Calculated properties

Compound  Symmetry  Functional  Remark  Energy of mixing from HfZrSiGe and HfScSiGe in the Pmn21 structure [meV/atom]
Hf2ZrScSi2Ge2  Pm, no. 6  LDA  doubtful: it includes the strain energy of another functional's geometry  -0.174